First-principles data

- Ru<sub>7</sub>Co<sub>3</sub> [P-6m2]: DFT (r2SCAN) density of states N(E) averaged over approximately E<sub>F</sub> ± 0.4 eV 0.880 states/eV per atom, spin polarization near E<sub>F</sub> -10.41 %, maximum spin magnetic moment on a single atom 1.823 μB
- LiMgPtSb [F-43m], (110) surface, 6.9 Å film: DFT (PBEsol) E<sub>surf</sub> 0.63 J/m^2
- ScSb<sub>3</sub>S<sub>6</sub> [P2<sub>1</sub>/m]: DD-PBE0 theoretical largest spacing between adjacent energy levels near the Fermi level 1.255 eV, theoretical highest occupied to lowest unoccupied eigenvalue gap 1.255 eV
- (100) Pt<sub>4</sub>Ag surface [I4/m], 9.4 Å slab: r2SCAN+rVV10 density of states N(E) averaged over approximately E<sub>F</sub> ± 0.2 eV 1.384 states/eV per atom
- Y3Cu8Ga [Cm], Ta substituting for Y (next to 12 Cu, 1 Ga and 3 Y), 1 in 9: rev-vdW-DF2 (remark: doubtful: it includes the strain energy of another functional's geometry) energy of substitution 1.96 eV
- Ti2Pt3Ni3 [Pmmm], neutral Ti-on-Pt antisite (next to 6 Ni, 2 Pt and 4 Ti), 32-atom cell: r2SCAN+rVV10 density of states N(E) averaged over approximately E<sub>F</sub> ± 0.4 eV 0.511 states/eV per atom, spin polarization near E<sub>F</sub> 4.22 %, net μ<sub>spin</sub> per cell 1.542 μB, maximum spin magnetic moment on a single atom 0.591 μB
- Rb2MnF5 [P4/mmm]: HISS (remark: doubtful) theoretical largest spacing between adjacent energy levels near the Fermi level 5.454 eV
- La2YRh4Sb3 [P-4m2], neutral Rh vacancy (site 2 of 3), 30-atom cell: SG4 density of states N(E) averaged over approximately E<sub>F</sub> ± 0.4 eV 0.708 states/eV per atom
- HfV<sub>3</sub>N<sub>4</sub> [Pm-3m]: DFT (PBEsol) (remark: doubtful: the cell and its end members may not have kept one structure) enthalpy of mixing ΔH<sub>mix</sub> from the Fm-3m end members HfN and VN 88.22 meV per atom
- ScIn<sub>3</sub>S<sub>6</sub> [R3], antimony substitutional on sulfur (site 2 of 2), sublattice concentration 1/18: DFT (r2SCAN) energy of substitution 2.87 eV
- CoAlGe [P4/nmm]: SOGGA density of states N(E) averaged over approximately E<sub>F</sub> ± 0.2 eV 0.431 states/eV per atom, spin polarization near E<sub>F</sub> 25.12 %, maximum spin magnetic moment on a single atom 0.464 μB
- MgHgSi<sub>2</sub>P<sub>4</sub> [I-4]: DFT (r2SCAN) K<sub>0</sub> 82 GPa
- Na<sub>2</sub>BSO<sub>4</sub>F<sub>3</sub> [P-1], lead substitutional on sodium (next to 3 F and 3 O), sublattice concentration 1/8: hybrid DFT (HSE06) theoretical largest spacing between adjacent energy levels near the Fermi level 4.124 eV, theoretical highest occupied to lowest unoccupied eigenvalue gap 1.886 eV, net μ<sub>spin</sub> per cell 1 μB, maximum spin magnetic moment on a single atom 0.264 μB
- (010) Ba<sub>3</sub>LaO<sub>4</sub> surface [C2/m], 3.8 Å slab: DFT (PBEsol) density of states N(E) averaged over approximately E<sub>F</sub> ± 0.2 eV 0.385 states/eV per atom
- Ba<sub>2</sub>MgSbO<sub>6</sub> [Fm-3m], neutral nitrogen in an interstitial position, 30-atom cell, chemical potentials of the pure elements: mBEEF (remark: doubtful: it includes the strain energy of another functional's geometry) formation energy E<sub>f</sub> 1.14 eV
- Rh2CoSe6, (100) film, about 9 Å thick (on the ordered crystal's own axes), with Te for the outermost Se: rMS-RPBEl work function φ 4.43 eV